Computed values

Q: What does rev-vdW-DF2 give for C2H7N3O2 (No. 2) (pressurized to 4 GPa)?
A: The electron effective mass m* is 3.01 m₀.

Q: What does r²SCAN-L give for BaAg2TiSSe3 (No. 8)?
A: The electron effective mass m* is 0.76 m₀.